Computed values

r²SCAN+rVV10 gives the band of the bend of OH bonded to Si (mixed with the motion of the slab's own bonds; the 3rd highest in wavenumber of 3 such; one mode per cell) at the reacting site after the step O-H* + O-MoCl4* → (O)2MoCl3* + HCl (earlier: MoCl5 binds at O-H and loses Cl as HCl) on amorphous SiO2 surface model (OH coverage = 4.1 nm⁻²) (1.5 nm² cell) (remark: not checked against measurements; one small patch, and a learned potential made the glass; the product may have lower forms) an infrared intensity (per cell, field normal to the surface) of 1.1 km/mol.